Calculated properties

Calculations on the (001) surface of Na4Ag2O in P4/nmm with r2SCAN yield a surface energy γ of 0.26 J/m^2.
With r2SCAN, we obtain for the Hf₂TiPt₃Zn₃ (131) surface in Cmcm, orthorhombic a surface energy γ of 1.83 J/m^2.
Calculations on MoO₃·H₂O in P1, triclinic with HSE06 yield a theoretical Eg^dir of 4.64 eV and a theoretical band gap including spin-orbit coupling of 3.44 eV.
Calculations on Mg₂ScAsSe₂ in P3m1, trigonal with HSE06 yield a theoretical band gap of 1.45 eV.
With r2SCAN, we obtain for LiMgAlF6 in P321 an average volume per atom of 10.0 Å³/atom.
With Meep, on r2SCAN, we obtain for Y2Rh2O7 in Fd-3m (gap: HSE06, wavelength: 193, period: 100, width: 30, height: 150) a wire-grid PER at 193 nm of 19.4 dB and a transmittance of the wire-grid polariser at a wavelength of 193 nm of 28 %.
Calculations on ZrPtGe in F4̄3m, cubic (temperature: 300) with r2SCAN yield a c-axis phonon thermal conductivity κph at T = 300 K (Boltzmann transport equation, r²SCAN meta-GGA) of 14.34 W/(m·K) and a r2SCAN isotope effect P = (κ_pure − κ_nat)/κ_nat on the lattice thermal conductivity at 300 K of 5.0 %.
With r2SCAN+rVV10, we obtain for the (10-10) surface of Ba3ScSbTeS3 in P-3 a surface energy γ of 0.54 J/m^2.
With r2SCAN, we obtain for ordered Cs₀.₂₅Rb₀.₇₅IrTaO₆ in C2, monoclinic a heat of formation of -1.91 eV per atom.
With r2SCAN, we obtain for CaMgZn₄N₄ in P3̄m1, trigonal a compression modulus of 141 GPa.
With r2SCAN+D4, we obtain for Hf4Ta2C5 in R-3m an average volume per atom of 12.8 Å³/atom.
Calculations on Cs₂PtSn₁₂ in Fm3̄, cubic with HSE06 yield a theoretical Eg^dir of 1.19 eV.
With HSE06, we obtain for BaPbS₃ in Pnma, orthorhombic a theoretical Eg^dir of 0.81 eV.
With r2SCAN+rVV10, we obtain for Pt₅Hf₄SnS₂₀ in C2/m, monoclinic an average volume per atom of 21.2 Å³/atom.
Calculations on Ba3CeSe7 in Imm2 with phonons at Γ and the response to a field (r2SCAN+rVV10) yield an εs (AMSET input) of 14.3 and a polar phonon effective energy ħω_eff of 20 meV.
With r2SCAN, we obtain for cubic yttrium oxide fluoride in F4̄3m, cubic (temperature: 300) a lattice thermal conductivity along the most conductive direction at 300 K (BTE, r2SCAN) of 13.76 W/(m·K), an isotope-pure κph at T = 300 K, averaged over directions (BTE, r2SCAN) of 13.76 W/(m·K), a 4ph scattering rate Γ_4ph normalised by the total rate for heat-carrying modes at 300 K (BTE with r2SCAN force constants) of 5.0 %, a r2SCAN BTE mean free path Λ50 at 50% thermal conductivity accumulation at 300 K of 21.9 nm, a κL along a at 300 K (BTE, r2SCAN) of 13.76 W/(m·K) and a κ_lat,b (300 K, BTE, r2SCAN) of 13.76 W/(m·K).
Calculations on KFe₂As₂ in I4/mmm, tetragonal with r2SCAN yield a theoretical Eg^dir of 0.38 eV.
Calculations on TiHg₂ in P3̄m1, trigonal with r2SCAN, harmonic yield a lowest zone-centre optical mode frequency calculated with r2SCAN (negative if imaginary) of 19 1/cm, a highest optical phonon frequency at the Gamma point calculated with r2SCAN without LO/TO splitting of 150 1/cm, a lowest cell-doubling phonon frequency (r2SCAN, negative if imaginary) of 11 1/cm, a most negative vibrational frequency with the r2SCAN meta-GGA (0 if all frequencies are real) of 0 1/cm, a maximum phonon energy ħω_max (r²SCAN) of 180 1/cm and a mean vibrational frequency from the r²SCAN functional of 101 1/cm.
Calculations on HfPt₂Be₈ in R3m, rhombohedral with PBEsol yield a ρ of 8.90 g/cm^3 and an E_compound − E_competing phases of 148 meV/atom.
Calculations on Rb6BaHfNb6O21 in R3 with r2SCAN yield a ρ of 5.95 g/cm^3 and a cohesive energy of the solid of 6.01 eV per atom.
Calculations on ThPa₃C₄ in Cmmm, orthorhombic with PBEsol yield a magnetic moment per atom of 0.00 μB per atom.
With r2SCAN, we obtain for MnCoSi4 in C2/m a magnetic moment per atom of 0.00 μB per atom.
With r2SCAN, we obtain for Fe2Si3 in P-4c2 a ρ of 5.56 g/cm^3 and a cohesive energy of the solid of 4.84 eV per atom.
With r2SCAN, we obtain for Cs₂RbCa₂Mo₂O₈(AsO₄) in C2/c, monoclinic a compression modulus of 45 GPa.
With r2SCAN, we obtain for CsBaCrN₃ in Cmce, orthorhombic an average volume per atom of 19.4 Å³/atom.
Calculations on the wurtzite aluminium phosphide (101̄3) surface in P6₃mc, hexagonal with r2SCAN+rVV10 yield a surface energy γ of 1.31 J/m^2.
With r2SCAN, we obtain for Zn₆Mn₅Ge₃N₁₄ in P3, trigonal a fully quasi-harmonic mean linear thermal expansivity at T = 300 K computed with r2SCAN of 5.8 ppm/°C and a degree of cancellation of the positive thermal expansivity contribution by negative-γ phonon modes at T = 300 K (r2SCAN meta-GGA) of 2 %.
Calculations on Ba₂Gd₂Cu₂Ti₂O₁₁ in Pmc2₁, orthorhombic with HSE06, on the structure from r2SCAN+U yield a high-frequency dielectric constant of 4.85.
Calculations on K2PbUO6 in Fm-3m with HSE06 yield an average volume per atom of 15.0 Å³/atom.
Calculations on the (10-12) surface of Sr3HfV2O9 in P-3m1 with r2SCAN yield a surface energy γ of 1.27 J/m^2.
With Boltzmann equation in PET-MAD, on a structure that the potential relaxed and DFT didn't, we obtain for Be2SnGeP4 in I-42m (temperature: 300) an average κL at 300 K (MLIP, BTE) of 40.36 W/(m·K), a highest principal lattice thermal conductivity at 300 K from the Peierls–Boltzmann equation with a machine-learned force field of 46.99 W/(m·K), a κL along the lowest-κ direction at 300 K (MLIP, BTE) of 27.12 W/(m·K), a lattice thermal conductivity anisotropy ratio κ_max/κ_min at 300 K (BTE, machine-learned potential) of 1.73, a κL,avg (300 K, isotopically pure, BTE, MLIP) of 47.19 W/(m·K) and a mean relative phonon linewidth at 300 K (BTE, machine-learning potential) of 0.33 %.
Calculations on MgBi₂ in I4₁22, tetragonal with r2SCAN+rVV10 yield a magnetic moment per atom of 0.00 μB per atom.